Simulation summary

At the GGA-PBEsol level, Mn2ZnC (space group R3m) shows an incompressibility of 162 GPa.
At the GGA-PBEsol level, Pd4V5W3 (space group I4mm, no. 107) shows an incompressibility of 226 GPa.
According to HSE, AlIn2GaP3Sb (space group Pm) has an incompressibility of 69 GPa.
At the r²SCAN level, W shows an incompressibility of 321 GPa. When it is measured, the bulk modulus is 311 GPa (bcc).